Simulation summary

According to MACE-MPA-0 (machine-learned potential), OsFeNi$_{6}$ (C2/m, No. 12) has a modulus of rigidity (Hill average) of 111.3 GPa and an E$_{VRH}$ of 289.0 GPa.

At the r2SCAN level, a two-dimensional (2D) nanosheet of GeS$_{2}$ (in-plane uniaxial ε = +1.5%, ⊥ shortest lattice translation) shows an electron affinity (EA) of 4.21 eV.

According to PBEsol, NiTeSe (P3m1, No. 156) (under uniaxial strain of +2% in the [0001] direction) has a cell volume per atom of 19.6 Å³/atom.

At the MACE-MPA-0 (machine-learned potential) level, ordered CdS$_{0.75}$Te$_{0.25}$ (P3m1, No. 156) shows a cell volume per atom of 28.8 Å³/atom.

At the PET-OMat-S (machine-learned potential) level, MnFePd3Co3 (P2/m) (+4.5% biaxial strain in the (010) plane, other dimensions held) shows an energy relative to the unstrained structure of 45.31 meV per atom and an average in-plane stress (tensile positive) of 11.21 GPa.

According to WC, Pb2NbZrO6 (Fm-3m) has a DOS within ~0.2 eV of E$_{F}$ of 0.395 states/eV per atom.

At the PBEsol level, RbLi4La (P6/mmm) (-3% uniaxial strain along [0001], other dimensions held) (remark: doubtful) shows a lowest optical phonon frequency at Γ (imaginary shown as negative) of 42.96 cm-1.

According to PET-OMat-S (machine-learned potential), MoAg (Pm$\bar{3}$m, No. 221) (remark: without LO-TO splitting) has a highest-frequency Γ mode without LO–TO splitting of 166 cm-1.

According to PBE, A7 Sb (under uniaxial strain of -2.4% in the [0001] direction) (remark: doubtful: the k-mesh, or the interpolation on it, may be too coarse) has a DOS within ~0.2 eV of E$_{F}$ of 0.058 states/eV per atom.

At the SevenNet-0 (machine-learned potential) level, ordered Hf$_{0.5}$Zr$_{0.5}$N (P4/mmm, No. 123) shows a modulus of rigidity (Hill average) of 98.57 GPa, an E$_{VRH}$ of 263.6 GPa, a C$_{11}$ of 394.6 GPa, a C$_{12}$ of 248.3 GPa, a C$_{13}$ of 166.7 GPa and a C$_{33}$ of 475.9 GPa.

At the GFN1-xTB (tight binding) level, InAuAl$_{2}$P$_{4}$ (Pmm2, No. 25) shows a cell volume per atom of 22.6 Å³/atom.

According to PBE, InAlZnO$_{4}$ (R3m, No. 160) ((0001) in-plane biaxial strain of -1%) has a computed minimum direct energy gap of 1.753 eV.

At the PBE+D3(BJ) level, In3SbS2Se4 (Cm) (+1% uniaxial strain along [100]) shows a distance from In to its farthest first-shell neighbor of 3.014 Å and a ⟨ε$_{⊥}$⟩ of -0.261 %.

According to PET-OMat-S (machine-learned potential), InAl$_{5}$P$_{6}$ (Cm, No. 8) has a Θ$_{D}$ (elastic) of 470.1 K.

According to PBEsol, a two-dimensional (2D) nanosheet of MoW$_{2}$S$_{3}$Se$_{3}$ has a unit-cell edge length a of 5.555 Å, an average nearest-neighbor distance of 2.438 Å and a thickness t measured between outermost atomic centres of 3.235 Å.

At the PET-OMat-S (machine-learned potential) level, CuMnSb (I$\bar{4}$m2, No. 119) (under uniaxial strain of -2% in the [001] direction) shows a cell volume per atom of 18.9 Å³/atom.